r2SCAN gives the (0001) facet of Co₄Ni₃ (P6₃/m) (film 4.0 angstroms in thickness) a net magnetic moment μ of 1.39 μB per atom.